Calculated properties

Formula & Symmetry & Functional & Result \\
\hline
Tl$_{2}$CuCdBr$_{5}$ & Cmc2$_{1}$, no. 36 & r2SCAN+rVV10 & mean Bader basin volume V$_{Bader}$ of Tl 29.9 Å^3; mean Bader basin volume V$_{Bader}$ of Cu 15.6 Å^3; mean Bader basin volume V$_{Bader}$ of Cd 17.2 Å^3; mean Bader basin volume V$_{Bader}$ of Br 33.5 Å^3 \\
NpSbTe$_{4}$ & C2/m, no. 12 & r2SCAN+rVV10 & mean Bader basin volume V$_{Bader}$ of Np 22.1 Å^3; mean Bader basin volume V$_{Bader}$ of Sb 24.7 Å^3; mean Bader basin volume V$_{Bader}$ of Te 40.7 Å^3 \\
TaIr & P2$_{1}$/m, no. 11 & r²SCAN & mean Bader basin volume V$_{Bader}$ of Ta 12.8 Å^3; mean Bader basin volume V$_{Bader}$ of Ir 19.3 Å^3 \\
Nb$_{3}$V$_{8}$W & P3m1, no. 156 & r²SCAN & mean Bader basin volume V$_{Bader}$ of Nb 16.6 Å^3; mean Bader basin volume V$_{Bader}$ of V 13.3 Å^3; mean Bader basin volume V$_{Bader}$ of W 21.9 Å^3 \\